Calculated properties

## bare Ru(0001) against amorphous Si$_{3}$N$_{4}$ having 4.3 NH$_{2}$ and 4.3 NH sites per nm², initial uptake of bis(2,4-dimethylpentadienyl)ruthenium after the inhibitor acetylacetone (enol) (100 Pa; a full layer wherever it stays), precursor pressure at the surface 10 Pa
transition-state theory on rev-vdW-DF2//r2SCAN+rVV10 (no better than guessing on published processes) results
remark: this method missed its lab check on sticking probabilities; first steps on ideal surfaces, not a film's selectivity; one patch of a glass that a learned potential made; the slab has a lower form; this approach missed its lab check on selectivity; uptake on Ru(0001) may be too high
log10 of the uptake rate ratio of Ru(0001) to Si$_{3}$N$_{4}$ at 150 °C: 2.2
log10 of the uptake rate ratio of Ru(0001) to Si$_{3}$N$_{4}$ at 250 °C: 0.2
log10 of the uptake rate ratio of Ru(0001) to Si$_{3}$N$_{4}$ at 350 °C: -0.3